Calculated properties

We ran r²SCAN on the RbPO3 (11-20) surface [R3m] (remark: perhaps lowered by a distortion) and found that its surface energy γ is 0.18 J m-2.